DFT results

- H_O in an amorphous-HfO₂ stack between TiN(001) electrodes carrying 5.2×10¹⁴ additional O per cm², 2.6 Å from the outermost atomic plane of the electrode at interface 1, coordinated by 1 Hf and 1 Ti, 8.6×10¹³ cm⁻²: DFT-r2SCAN (remark: one site in one model; the defect moves or rebonds away from this site) number of electrons the electrode gains from the defect, from Bader analysis 1.14, nearest-neighbor distance of the H atom, to O 0.970 Å, Bader effective charge of the H atom (negative = electrons gained) 0.60 e